crystal & case & theory & remark & result \\
\hline
amorphous In-Ga-Zn oxide (In:Ga:Zn = 3:2:1) & Zn atom (bonded to 4 O at 1.89 to 2.05 Å), defect-free, quenched sample 8 & r2SCAN with semicore states & such values missed their lab check; a learned potential made the glass & ⁶⁷Zn quadrupole coupling C_Q (eQV_zz/h) -23.6 MHz \\
perovskite CaTiO3 with 4 Sr for Ca and 4 Zr for Ti in 8 formula units & one quasi-random cell, stress-free, space group P1, pseudocubic axes a ≤ b ≤ c & DFT (LDA) & not checked against measurements & a-axis length 3.896 Å; lattice parameter b 3.920 Å; c 3.956 Å; formula-unit volume 60.42 Å3 \\